Simulation summary

r²SCAN+U gives Cu3F12LaLi4 in Im-3, cubic a La 5d contribution to N(E_F) in states per eV per La atom of 0.077, a La 4f contribution to N(E_F) in states per eV per La atom of 0.016, a Cu 3d contribution to N(E_F) in states per eV per Cu atom of 4.04 and a F 2p contribution to N(E_F) in states per eV per F atom of 0.23.
r2SCAN meta-GGA gives AgMg3Sc in Pnma, orthorhombic a Sc 3d contribution to N(E_F) in states per eV per Sc atom of 1.55 and an Ag 4d contribution to N(E_F) in states per eV per Ag atom of 0.033.
r2SCAN meta-GGA gives CuMg6Zn in I4/mmm, tetragonal a Cu 3d contribution to N(E_F) in states per eV per Cu atom of 0.060 and a Zn 3d contribution to N(E_F) in states per eV per Zn atom of 0.005.
r2SCAN meta-GGA gives CaPtRhY in F-43m, cubic a Ca 3d contribution to N(E_F) in states per eV per Ca atom of 0.18, an Y 4d contribution to N(E_F) in states per eV per Y atom of 0.31, a Rh 4d contribution to N(E_F) in states per eV per Rh atom of 0.49 and a Pt 5d contribution to N(E_F) in states per eV per Pt atom of 0.18.
r2SCAN meta-GGA predicts that AuGaMg2Sr in I4mm, tetragonal has a Sr 4d contribution to N(E_F) in states per eV per Sr atom of 0.82, an Au 5d contribution to N(E_F) in states per eV per Au atom of 0.067, a Ga 4s contribution to N(E_F) in states per eV per Ga atom of 0.041 and a Ga 4p contribution to N(E_F) in states per eV per Ga atom of 1.18.
r²SCAN+rVV10 predicts that Tm6FeSb2 in P-62m has a Tm 5d contribution to N(E_F) in states per eV per Tm atom of 0.71, a Fe 3d contribution to N(E_F) in states per eV per Fe atom of 0.25, a Sb 5s contribution to N(E_F) in states per eV per Sb atom of 0.012 and a Sb 5p contribution to N(E_F) in states per eV per Sb atom of 0.11.
r2SCAN meta-GGA gives Al3Mn in Pmmn, orthorhombic a Mn 3d contribution to N(E_F) in states per eV per Mn atom of 0.42 and an Al 3p contribution to N(E_F) in states per eV per Al atom of 0.091.
r2SCAN meta-GGA predicts that Ti4Nb4Al in Fmmm has a Ti 3d contribution to N(E_F) in states per eV per Ti atom of 0.99, a Nb 4d contribution to N(E_F) in states per eV per Nb atom of 0.88 and an Al 3p contribution to N(E_F) in states per eV per Al atom of 0.32.
r2SCAN meta-GGA predicts that ZrAg2Zn in F-43m has a Zr 4d contribution to N(E_F) in states per eV per Zr atom of 1.09, an Ag 4d contribution to N(E_F) in states per eV per Ag atom of 0.062 and a Zn 3d contribution to N(E_F) in states per eV per Zn atom of 0.014.
r2SCAN meta-GGA gives Ga2La8Pd in C2/m, monoclinic a La 5d contribution to N(E_F) in states per eV per La atom of 0.76, a La 4f contribution to N(E_F) in states per eV per La atom of 0.090, a Pd 4d contribution to N(E_F) in states per eV per Pd atom of 0.15, a Ga 4s contribution to N(E_F) in states per eV per Ga atom of 0.022 and a Ga 4p contribution to N(E_F) in states per eV per Ga atom of 0.23.
r2SCAN meta-GGA predicts that Ca4ScPd5 in P4/mmm has a Ca 3d contribution to N(E_F) in states per eV per Ca atom of 0.28, a Sc 3d contribution to N(E_F) in states per eV per Sc atom of 0.77 and a Pd 4d contribution to N(E_F) in states per eV per Pd atom of 0.15.
r2SCAN meta-GGA predicts that CCoZr3 in Cmcm, orthorhombic has a Zr 4d contribution to N(E_F) in states per eV per Zr atom of 0.70, a Co 3d contribution to N(E_F) in states per eV per Co atom of 0.58 and a C 2p contribution to N(E_F) in states per eV per C atom of 0.15.
r2SCAN meta-GGA predicts that IrMo2Rh9 in P-1, triclinic has a Mo 4d contribution to N(E_F) in states per eV per Mo atom of 0.75, a Rh 4d contribution to N(E_F) in states per eV per Rh atom of 0.92 and an Ir 5d contribution to N(E_F) in states per eV per Ir atom of 0.88.
r²SCAN+U gives Sr2FeReO6 in C2/m a Sr 4d contribution to N(E_F) in states per eV per Sr atom of 0.036, a Fe 3d contribution to N(E_F) in states per eV per Fe atom of 0.11, a Re 5d contribution to N(E_F) in states per eV per Re atom of 1.13 and an O 2p contribution to N(E_F) in states per eV per O atom of 0.13.
r2SCAN meta-GGA predicts that Ca2NiSi in Amm2 has a Ca 3d contribution to N(E_F) in states per eV per Ca atom of 0.21, a Ni 3d contribution to N(E_F) in states per eV per Ni atom of 0.45 and a Si 3p contribution to N(E_F) in states per eV per Si atom of 0.40.
r2SCAN meta-GGA predicts that In4MgPd in I4/mcm, tetragonal has a Pd 4d contribution to N(E_F) in states per eV per Pd atom of 0.15, an In 5s contribution to N(E_F) in states per eV per In atom of 0.11 and an In 5p contribution to N(E_F) in states per eV per In atom of 0.40.
r2SCAN meta-GGA predicts that Ag4Au3Ba2In in P-4m2, tetragonal has a Ba 5d contribution to N(E_F) in states per eV per Ba atom of 0.47, an Ag 4d contribution to N(E_F) in states per eV per Ag atom of 0.049, an Au 5d contribution to N(E_F) in states per eV per Au atom of 0.063, an In 5s contribution to N(E_F) in states per eV per In atom of 0.082 and an In 5p contribution to N(E_F) in states per eV per In atom of 0.74.
r²SCAN+rVV10 predicts that BiHg2K2 in Immm, orthorhombic has a Hg 5d contribution to N(E_F) in states per eV per Hg atom of 0.010, a Bi 6s contribution to N(E_F) in states per eV per Bi atom of 0.017 and a Bi 6p contribution to N(E_F) in states per eV per Bi atom of 0.68.
r2SCAN meta-GGA predicts that HPaRu3 in Pm-3m, cubic has a Pa 6d contribution to N(E_F) in states per eV per Pa atom of 0.41, a Pa 5f contribution to N(E_F) in states per eV per Pa atom of 0.32, a Ru 4d contribution to N(E_F) in states per eV per Ru atom of 0.71 and a H 1s contribution to N(E_F) in states per eV per H atom of 0.017.
r2SCAN meta-GGA gives In3Rh7 in C2/m, monoclinic a Rh 4d contribution to N(E_F) in states per eV per Rh atom of 1.19, an In 5s contribution to N(E_F) in states per eV per In atom of 0.14 and an In 5p contribution to N(E_F) in states per eV per In atom of 0.17.
r2SCAN meta-GGA gives Al4ScW2 in I4/mmm, tetragonal a Sc 3d contribution to N(E_F) in states per eV per Sc atom of 0.53, a W 5d contribution to N(E_F) in states per eV per W atom of 0.80 and an Al 3p contribution to N(E_F) in states per eV per Al atom of 0.12.
r2SCAN meta-GGA gives Al4Co5V in P4/mmm, tetragonal a V 3d contribution to N(E_F) in states per eV per V atom of 1.29, a Co 3d contribution to N(E_F) in states per eV per Co atom of 0.47 and an Al 3p contribution to N(E_F) in states per eV per Al atom of 0.14.
r2SCAN meta-GGA predicts that AuIn3La3 in C2/m, monoclinic has a La 5d contribution to N(E_F) in states per eV per La atom of 0.72, a La 4f contribution to N(E_F) in states per eV per La atom of 0.076, an Au 5d contribution to N(E_F) in states per eV per Au atom of 0.078, an In 5s contribution to N(E_F) in states per eV per In atom of 0.018 and an In 5p contribution to N(E_F) in states per eV per In atom of 0.49.
r2SCAN meta-GGA gives Pt9Ga3B4 in P-62c a Pt 5d contribution to N(E_F) in states per eV per Pt atom of 0.24, a Ga 4s contribution to N(E_F) in states per eV per Ga atom of 0.090, a Ga 4p contribution to N(E_F) in states per eV per Ga atom of 0.22 and a B 2p contribution to N(E_F) in states per eV per B atom of 0.16.
r2SCAN meta-GGA predicts that B4Rh5Y2 in Fmmm, orthorhombic has an Y 4d contribution to N(E_F) in states per eV per Y atom of 0.67, a Rh 4d contribution to N(E_F) in states per eV per Rh atom of 0.26 and a B 2p contribution to N(E_F) in states per eV per B atom of 0.17.
r2SCAN meta-GGA predicts that CaNi2Si in Pmmn, orthorhombic has a Ca 3d contribution to N(E_F) in states per eV per Ca atom of 0.15, a Ni 3d contribution to N(E_F) in states per eV per Ni atom of 0.32 and a Si 3p contribution to N(E_F) in states per eV per Si atom of 0.28.
r2SCAN meta-GGA gives Al3SnSr4 in Pmm2, orthorhombic a Sr 4d contribution to N(E_F) in states per eV per Sr atom of 0.50, an Al 3p contribution to N(E_F) in states per eV per Al atom of 0.70, a Sn 5s contribution to N(E_F) in states per eV per Sn atom of 0.011 and a Sn 5p contribution to N(E_F) in states per eV per Sn atom of 0.23.
r²SCAN+rVV10 predicts that TaPtS5 in Cmcm has a Pt 5d contribution to N(E_F) in states per eV per Pt atom of 0.11, a Ta 5d contribution to N(E_F) in states per eV per Ta atom of 0.020 and a S 3p contribution to N(E_F) in states per eV per S atom of 0.22.
r2SCAN meta-GGA predicts that CaSi3Y in Cmcm, orthorhombic has a Ca 3d contribution to N(E_F) in states per eV per Ca atom of 0.58, an Y 4d contribution to N(E_F) in states per eV per Y atom of 0.61 and a Si 3p contribution to N(E_F) in states per eV per Si atom of 0.33.
r2SCAN meta-GGA predicts that Nb2VPd9 in P4/mmm has a Nb 4d contribution to N(E_F) in states per eV per Nb atom of 0.78, a V 3d contribution to N(E_F) in states per eV per V atom of 0.14 and a Pd 4d contribution to N(E_F) in states per eV per Pd atom of 0.079.
r2SCAN meta-GGA predicts that GeNiZr4 in P4/mcc, tetragonal has a Zr 4d contribution to N(E_F) in states per eV per Zr atom of 1.00, a Ni 3d contribution to N(E_F) in states per eV per Ni atom of 0.28, a Ge 4s contribution to N(E_F) in states per eV per Ge atom of 0.037 and a Ge 4p contribution to N(E_F) in states per eV per Ge atom of 0.19.
r²SCAN+rVV10 predicts that Se8Ta3W in Cm, monoclinic has a Ta 5d contribution to N(E_F) in states per eV per Ta atom of 0.41, a W 5d contribution to N(E_F) in states per eV per W atom of 0.19 and a Se 4p contribution to N(E_F) in states per eV per Se atom of 0.056.